Calculated properties

* pristine (111) facet of Rh, ordered monolayer of the carboxylic acid C5H10O2 (R-COOH → RCOO* + ½ H2, R = butyl), surface density 4.02 molecules per nm², 1 in each cell: rev-vdW-DF2 (remark: this kind of calculation missed its lab check) film thickness from the topmost atom of the uncoated substrate to the topmost atom of the monolayer, ignoring hydrogen 6.4 Å
* pristine (10-10) facet of Ru, ordered monolayer of the thiol C12H26S (R-SH → RS* + ½ H2, R = dodecyl), surface density 4.36 molecules per nm², 1 in each cell: rev-vdW-DF2 (remark: this kind of calculation missed its lab check) film thickness from the topmost atom of the uncoated substrate to the topmost atom of the monolayer, ignoring hydrogen 13.5 Å
* bare rutile SnO2(110), ordered monolayer of C6H6O (R-OH → RO* + H*, R = phenyl, H* on a surface anion), surface density 4.66 molecules per nm², 2 in each cell: rev-vdW-DF2 (remark: this kind of calculation missed its lab check; sensitive to the slab's thickness) film thickness from the topmost atom of the uncoated substrate to the topmost atom of the monolayer, ignoring hydrogen 4.5 Å